First-principles data

At the PBEsol level, Pb at the As position (site 2 of 2) in ordered NbAs₀.₂₅P₀.₇₅ in Pm (1 in every 4 substituted) shows a substitution energy E_sub of 3.4 eV.

At the r²SCAN level, B₂CV₆ in R-3 shows an electronic density of states near the Fermi level (within about 0.4 eV) of 0.708 states/eV per atom.

According to r²SCAN, the neutral O interstitial in CaNi₈ in I4/mmm (periodic cell with 27 atoms) has a maximum atomic displacement in the host lattice of 0.291 Å.

According to r2SCAN+D4, the (0001) surface plane of Mg₃BN₃ (magnesium boron nitride) in P6₃/m (11.2 Å slab) has a surface energy of 0.9 J/m^2.

According to r²SCAN, the (10-10) surface plane of Y₃CBi in P6₃/mmc (5.8 Å slab) has a vacuum work function of 3.5 eV.

At the PBEsol level, O at the N position (5-fold site) in Nb₄N₅ in I4/m (1 in every 20 substituted) shows an electronic density of states near the Fermi level (within about 0.4 eV) of 0.256 states/eV per atom.

According to PET-OMat-S (machine-learned potential), Mg₃HfPd₄ in P4/mmm has an elastic stiffness constant C44 of 50.46 GPa and a ν (Hill average) of 0.397.

At the r²SCAN level, Au at the Pt position in PtN₂ (platinum pernitride) in Pa-3 (1 in every 8 substituted) (remark: doubtful) shows an avg. dopant–NN distance (6 neighbors) of 2.161 Å and a relative change in volume per atom of 1.982 %.

At the r²SCAN level, the (100) surface plane of AgZn₂BO₄ in I-42m (11.8 Å slab) shows a surface energy of 1.5 J/m^2.

According to SCAN+rVV10, Se substituting for C in CV2 in P-3m1 (1 in 9) has an electronic density of states near the Fermi level (within about 0.4 eV) of 0.610 states/eV per atom.

At the r2SCAN+D3(BJ)+SOC level, the (110) surface plane of La₄YIn₅ in P4/mmm (5.4 Å slab) (remark: doubtful: it includes the strain energy of another functional's geometry) shows a surface energy of 1.0 J/m^2.

According to HSE06, LiBa₂RuO₆ in Fm-3m has an electronic density of states near the Fermi level (within about 0.4 eV) of 0.290 states/eV per atom, a spin polarization ratio near the Fermi energy of 99.01 % and a maximum atom-resolved spin moment of 0.699 Bohr magnetons.

At the PBEsol level, the (001) surface plane of In₅Sn₂Bi₄ in P2/m (11.0 Å slab) shows a vacuum work function of 4.1 eV.

According to r²SCAN, a (110) thin film of ordered GaP₀.₅As₀.₅ (approx. thickness 10 Å, Sb instead of the outermost As) has a valence band maximum below the vacuum level of 4.9 eV.

According to LDA, Sc₄Sn₂S₇N in Fmm2 (close dopant pair) (remark: doubtful: the reference from which the result counts may be unsound) has a binding energy Eb of the defect pair (negative for attraction) of 1.741 eV.

According to r²SCAN, the (010) surface plane of TiCo₆Al₅ in Cmmm (12.0 Å slab) has a mean nearest-neighbour (NN) spacing of 2.421 Å, a slab thickness d between the centres of the outermost atoms of 10.26 Å and a shortest interatomic distance d_min of 2.354 Å.